Ir(acac)(CO)2/Si2H6 thermal ALD process for Ir on Ir(100), doses: 10 Pa for 2 s then 100 Pa for 10 s, with 5 s purges, acac: acetylacetonate by a mean-field microkinetic model on r²SCAN+rVV10//rev-vdW-DF2 (worse than guessing on published processes) (remark: this model missed its lab check; the model has no sink for the precursor's carbon, so any that stays limits growth; no growth of Ir, with solid SiO2 favoured; that may be false, as this functional puts deposition too far uphill) → net Ir gain per ALD cycle at a substrate temperature of 100 °C 0.00 atoms/nm²